When BiSCl [R-3m] is calculated with DD-RSH-CAM with spin-orbit coupling, the calculated smallest vertical gap relative to the band gap Eg, both from DD-RSH-CAM is 0.41 eV. When Sc2RhGa [Fm-3m] is calculated with r2SCAN, the magnetic moment per atom is 0.00 μ_B/atom. We ran r2SCAN on La2Be2SiO7 [P-42_1m] and found that its calculated min. direct gap is 5.45 eV. When vacancy-ordered double perovskite Cs2ZrBr6 [Fm-3m] is calculated with r2SCAN, the electron effective mass m* is 2.09 m0.